First-principles data

clean Ru(0001), bis(ethylcyclopentadienyl)ruthenium adsorbed on a full inhibitor layer of methoxytrimethylsilane (bound by SiMe3(OMe) → SiC4H11O* + ½ H2; 2.5 per nm²), 1.57 nm² cell by transition-state theory on r2SCAN+rVV10 (remark: not checked against measurements; with estimated vibrations) -> Arrhenius activation energy of molecular desorption (250 °C) 0.59 eV, log10 of the prefactor of molecular desorption in s⁻¹ (250 °C) 18.2, log10 of the rate constant of molecular desorption in s⁻¹ (150 °C) 11.1, log10 of the rate constant of molecular desorption in s⁻¹ (250 °C) 12.5
cubic GaSb (gallium antimonide) in F-43m, Zr replacing Ga at the coherent twin interface with (111) twin plane, a rotation twin, charge +1 by HSE06 on r2SCAN geometries (remark: not checked against measurements) -> segregation energy (on the site nearest the fault plane, negative if bound, from the side of the polar fault on which the guest's energy is lower) -0.088 eV
In,Nb-codoped polar orthorhombic ZrO2 (Pca2₁) with 12.5% In and 12.5% Nb on the cation sites, stress-free, one quasi-random Zr24In4Nb4O64 cell, single domain, axis 1 the long one and 3 along the polarization as counted from fluorite by DFT (LDA) (remark: not checked against measurements) -> elastic constant C44 82 GPa, elastic constant C55 83 GPa, elastic constant C66 120 GPa
gaseous BH(OMe), name: hydrido(methoxo)boron by ωB97M-V//ωB97X-D3(BJ) -> change in the cation's energy on relaxing from the neutral's geometry -1.66 eV
β-Si3N4(0001) surface with 6.0 NH2 and 6.0 NH groups per nm², etch step (*N)2(*NH)Si(NH2) + HF(g) + HF(g) → (*N)2(*NH)SiF + HF(g) + NH3(g) (HF replacing NH2, with a second HF as the proton's relay), 1.50 nm² cell by RPBE//r2SCAN+rVV10 (remark: r2SCAN+rVV10 missed its lab check on barriers; a higher saddle may lie on the way; the saddle covers only a later part of the step; the saddle covers only part of the step) -> reverse barrier (from the adsorbed products) 1.70 eV
InGaZnO4 (amorphous, bare surface), F atom (bonded to W; one of 4 alike) of intact adsorbed WF6, coverage 0.86 per nm² by r2SCAN ΔSCF on r2SCAN+rVV10 geometries (remark: its lab check passed, but had no case like this; one small patch, and a learned potential made the glass; partly dissociated, with a bond stretched by over 18%; a bond of the surface opens; less sure, as electrons probably drifted into a level that the hole pulls down) -> core-level F 1s binding energy (from the vacuum level of the adsorbate-free surface, calibrated to one measured line) 691.42 eV
tetragonal TiAl (titanium aluminide) in P4/mmm, anti-site disordering, long-range order parameter 0.90, where 1 is ordered and 0 random by DFT-PBEsol -> shortest distance from Al to the nearest Al 2.75 Å, shortest distance from Al to the nearest Ti 2.70 Å, shortest distance from Ti to the nearest Ti 2.74 Å
amorphous Ta30Al45N25 (a-Ta30Al45N25), melt-quenched by r2SCAN on PBEsol geometries (remark: a learned potential made the glass) -> density of states at the Fermi level 0.33 states/(eV atom)
amorphous Ta2O5 with 4.7 OH per nm², reaction [C5H7O2]* + Ru(tmm)(CO)3 → [C5H7O2]Ru(tmm)(CO)2* + CO (Ru(tmm)(CO)3 = tricarbonyl(trimethylenemethane)ruthenium) at a full inhibitor layer of acetylacetone (enol) (bound by Hacac + OH* → C5H7O2* + H2O; 3.1 per nm²), 1.27 nm² cell, gas at 10 Pa by transition-state theory on ωB97M-V//r2SCAN+rVV10 (remark: not checked against measurements; an unconfirmed saddle; one patch of a glass that a learned potential made; the slab has a lower form; with estimated vibrations) -> log10 of the rate constant of the reaction from the adsorbed state in s⁻¹ (250 °C) -8.1
gaseous SbH2(OiPr), name: dihydrido(isopropoxo)antimony by binary-encounter-Bethe (BEB) theory on Hartree-Fock orbitals with an ωB97M-V threshold (remark: not checked against measurements) -> electron-impact ionization rate coefficient (Maxwellian electrons, kT = 2 eV) 3.3e-16 m³/s, electron-impact ionization rate coefficient (Maxwellian electrons, kT = 3 eV) 2.8e-15 m³/s, electron-impact ionization rate coefficient (Maxwellian electrons, kT = 5 eV) 1.8e-14 m³/s, electron-impact ionization rate coefficient (Maxwellian electrons, kT = 10 eV) 9.8e-14 m³/s
SiMe2(NMe2)2 adsorbed on Si0.5Ge0.5(100)-(2×1), with one H on each dimer atom, coverage 0.82 per nm², intact by rev-vdW-DF2//r2SCAN+rVV10 (remark: not checked against measurements; one random arrangement of the alloy) -> adsorption energy (negative if bound) -0.51 eV
monoclinic hafnia, Pd_i by G0W0 from r2SCAN + r2SCAN relaxation energies (remark: a lower state may be missing; less sure for a partly filled d or f shell; a charge may not be stable; the host's gap may be too narrow; not converged with the cell's size; not checked against measurements) -> transition level above valence band (+2/+1) 2.94 eV, transition level above valence band (+1/0) 3.21 eV
the aqueous reaction Si(OH)3(OB(OH)2) + H2O2 → B(OH)2(OOH) + Si(OH)4, undissociated molecules at 1 mol/L in pure water, no explicit solvent by r2SCAN-D4/SMD//B3LYP-D4 (remark: checked against only a few measurements) -> Gibbs energy of reaction at 25 °C 2.5 kJ/mol
Ti-substituted wurtzite ZnO (cation-site fraction 2.08%) with compensating cation vacancies (cation-site fraction 2.08%), stress-free, one quasi-random Zn46TiO48 cell, single domain by hybrid DFT (HSE06) (remark: not checked against measurements) -> elastic constant C11 198 GPa, elastic constant C12 111 GPa, elastic constant C13 97 GPa, elastic constant C33 203 GPa, elastic constant C44 41 GPa
Si3Ge (space group P-4m2) in which Ga replaces 3.12% of the Ge atoms (3.8×10²⁰ cm⁻³), ordered alloy, periodic array of neutral dopants, at the undoped r2SCAN lattice, no spin-orbit coupling by DFT (r2SCAN) (remark: not checked against measurements) -> number of free holes per dopant 1
Si2N2O in Cmc21, P on Si's site, charge -1, atom: O with 1 P at 1.61 Å and 1 Si at 1.65 Å, 1.6 Å from the defect by HSE06 ΔSCF on r2SCAN geometries (remark: such values missed their lab check) -> core-level O 1s binding-energy shift (relative to the perfect crystal) -0.57 eV